DFT results

compound	system	functional	remark	result
O-site N near the a-SiO2/a-InGaZnO4 interface	1.1 Å deep in a-InGaZnO4, measured from interface 2	HISS	one site in one model; the defect moves or rebonds away from this site; includes a wider rearrangement of the stack; an unsure charge correction; the same calculation in HSE06 missed its lab check	transition level above valence band of amorphous InGaZnO4 (+5/+4) 1.75 eV
interstitial oxygen near the interface between amorphous Al2O3 and the underlying amorphous InGaZnO4	4.1 Å into the amorphous InGaZnO4 from interface 2, bonded to 1 Ga + 1 O + 1 Zn at charge 0, bonded to 1 Al + 2 In + 1 Zn at charge -2	HISS	one site in one model; a metastable level in HSE06; includes a wider rearrangement of the stack; not converged with the cell's size; its depth differs with its charge; the same calculation in HSE06 missed its lab check	transition level above valence band of amorphous InGaZnO4 (-1/-2) 1.44 eV